compound & theory & thermodynamic supersaturation [eV] \\
\hline
crystal of CuGaSe2 grown at anion share 1, copper share 1 and a temperature of 950 °C, with lithium doping of 10^19 per cm³ & VASP (PBEsol) & -0.736 \\